Relaxed structures from a DFT study of Mo substituting for Sc at the Σ11 (113)[1-10] symmetric tilt grain boundary in L12 Al3Sc

They can include metastable forms and reference structures, such as a clean host or a free molecule. Learned potentials proposed many of the starting structures, and made any amorphous part.

A bicrystal and its third vector (Al132MoSc43), relaxed in r2SCAN:
176
Lattice="11.5587 0 0.0001 -2.8897 9.5839 0.0068 0.0003 0.0198 27.6418" pbc="T T T"
Al 10.113 4.711 0.001
Al -0.01 2.575 1.354
Al 2.898 2.575 1.354
Al 5.768 2.577 1.354
Al 8.678 2.576 1.353
Al 1.443 7.407 1.388
Al 7.222 7.408 1.384
Sc -1.446 7.399 1.474
Sc 4.332 7.4 1.47
Sc 4.333 0.416 2.615
Sc 10.113 0.417 2.614
Al 1.443 0.468 2.56
Al 7.223 0.469 2.559
Al 0.007 5.193 2.554
Al 2.878 5.195 2.554
Al 5.787 5.194 2.551
Al 8.659 5.193 2.552
Sc 1.442 3.051 3.838
Al 4.333 3.053 3.808
Sc 7.224 3.052 3.837
Al 10.113 3.052 3.811
Al -0.001 7.846 3.854
Al 2.888 7.848 3.851
Al 5.778 7.848 3.85
Al 8.667 7.847 3.852
Sc -1.446 5.662 5.043
Sc 4.333 5.665 5.039
Al 7.224 5.667 5.05
Al 0.001 0.875 5.071
Al 2.884 0.876 5.069
Al 5.783 0.877 5.069
Al 8.665 0.876 5.07
Al 1.442 5.666 5.055
Al -0.002 3.491 6.309
Al 2.888 3.493 6.3
Al 5.777 3.492 6.301
Al 8.67 3.491 6.309
Al -1.447 8.273 6.315
Sc 1.444 8.28 6.307
Al 4.334 8.276 6.31
Sc 7.223 8.278 6.305
Sc 1.448 1.307 7.544
Al 4.332 1.312 7.529
Sc 7.218 1.308 7.546
Al 10.113 1.314 7.539
Al 0 6.094 7.542
Al 2.888 6.093 7.534
Al 5.775 6.092 7.531
Al 8.67 6.095 7.54
Al 1.443 3.921 8.789
Sc 4.333 3.934 8.775
Al 7.223 3.916 8.79
Sc 10.112 3.923 8.813
Al 0.002 8.712 8.766
Al 2.881 8.713 8.768
Al 5.785 8.709 8.771
Al 8.663 8.709 8.77
Al 0.017 1.754 9.994
Al 2.898 1.753 9.986
Al 5.765 1.751 9.988
Al 8.65 1.753 9.995
Al -1.444 6.534 10.029
Sc 1.458 6.541 10.017
Al 4.331 6.523 10.042
Sc 7.208 6.516 10.007
Sc -1.443 9.179 11.209
Sc 4.332 9.174 11.21
Al 2.921 4.338 11.299
Al 5.743 4.337 11.303
Al 0.039 4.381 11.276
Al 8.632 4.38 11.281
Al 7.221 9.127 11.262
Al 1.446 9.165 11.298
Mo 4.331 2.133 12.183
Sc 10.113 2.198 12.359
Al 1.548 2.175 12.504
Al 7.119 2.176 12.506
Al 0.006 7.034 12.477
Al 2.906 7.023 12.478
Al 5.753 7.004 12.468
Al 8.671 7.018 12.465
Al 2.879 0.047 13.774
Al 5.792 0.046 13.774
Al 0.05 0.052 13.807
Al 8.616 0.052 13.807
Sc 1.441 4.778 13.821
Sc 7.23 4.784 13.825
Al -1.443 4.899 13.82
Al 4.333 4.863 13.787
Sc 4.338 2.232 15.123
Al 7.254 2.236 15.25
Al -0.014 7.035 15.173
Al 2.893 7.039 15.167
Al 5.77 7.055 15.16
Al 8.693 7.05 15.166
Al 1.421 2.24 15.25
Sc 10.116 2.22 15.289
Al 2.895 4.425 16.342
Al 5.777 4.425 16.342
Al 1.446 9.172 16.321
Al 0.003 4.436 16.37
Al 8.671 4.435 16.368
Sc -1.436 9.217 16.414
Sc 4.328 9.214 16.413
Al 7.226 9.152 16.372
Al 2.909 1.788 17.628
Al 5.765 1.787 17.627
Al -1.442 6.58 17.625
Sc 1.448 6.582 17.632
Al 4.335 6.572 17.61
Sc 7.223 6.571 17.634
Al 0.002 1.779 17.663
Al 8.669 1.779 17.662
Al 1.449 3.958 18.843
Sc 4.337 3.968 18.844
Al 7.223 3.955 18.846
Sc 10.115 3.962 18.85
Al 0.006 8.76 18.861
Al 2.886 8.76 18.861
Al 5.783 8.754 18.866
Al 8.669 8.754 18.867
Sc 7.222 1.348 20.102
Sc 1.45 1.35 20.101
Al 4.336 1.36 20.104
Al 10.115 1.356 20.123
Al 0.002 6.135 20.107
Al 2.889 6.134 20.102
Al 5.781 6.132 20.104
Al 8.67 6.134 20.108
Al 0.002 3.537 21.337
Al 2.889 3.537 21.334
Al 5.782 3.535 21.335
Al 8.668 3.535 21.338
Al -1.443 8.314 21.325
Sc 1.446 8.326 21.328
Al 4.335 8.316 21.326
Sc 7.224 8.32 21.337
Al 0.005 0.916 22.572
Al 2.889 0.917 22.571
Al 5.783 0.917 22.571
Al 8.665 0.916 22.573
Sc -1.444 5.705 22.603
Al 1.446 5.71 22.591
Sc 4.336 5.706 22.597
Al 7.225 5.707 22.594
Sc 1.446 3.093 23.804
Al 4.336 3.095 23.83
Sc 7.224 3.092 23.805
Al 10.114 3.092 23.831
Al 0.003 7.888 23.788
Al 2.889 7.888 23.788
Al 5.78 7.888 23.79
Al 8.67 7.889 23.79
Sc 4.334 0.458 25.027
Sc 10.115 0.456 25.026
Al 1.446 0.509 25.082
Al 7.224 0.509 25.081
Al 0.011 5.235 25.088
Al 2.879 5.237 25.087
Al 5.79 5.234 25.087
Al 8.66 5.233 25.089
Sc -1.443 7.44 26.17
Sc 4.336 7.441 26.171
Al -0.008 2.617 26.287
Al 2.899 2.618 26.287
Al 5.769 2.618 26.286
Al 8.679 2.616 26.287
Al 1.447 7.448 26.257
Al 7.225 7.448 26.257
Al 4.334 4.729 27.642
Sc 1.444 4.858 27.642
Sc 7.223 4.857 27.642
Al 0.031 9.589 27.642
Al 2.857 9.589 27.641
Al 5.812 9.592 27.642
Al 8.639 9.589 27.643
